Calculated properties

Crystal, Symmetry, Case, Method, Remark, Result
Pt3Te2, -, "sheet, +2% biaxial strain in its plane", DFT (PBE), doubtful, density of electronic states g(E) within roughly 0.2 eV on either side of the Fermi level 0.350 states/eV per atom
TiWRh2, P4/mmm, -, PET-OMat-S (machine-learned potential), -, average volume per atom 14.9 Å^3/atom
orthorhombic ferric titanate (Fe₂TiO₅), "Cmc2₁, orthorhombic", -3% uniaxial strain parallel to [100], rigid-ion Morse (force field), -, "elastic strain energy 7.724 meV/atom; σ (uniaxial, tension positive) -7.514 GPa"
MgCo6Si4Ge2, P3m1, +1% biaxial strain in the (0001) plane, r2SCAN meta-GGA, -, "density of electronic states g(E) within roughly 0.4 eV on either side of the Fermi level 0.396 states/eV per atom; elastic strain energy 3.373 meV/atom; average in-plane normal stress (+ tensile, − compressive) 3.942 GPa"